Compound, Symmetry, Functional, Computed band gap [eV]
FeInMoO6, P21, HSE06, 2.89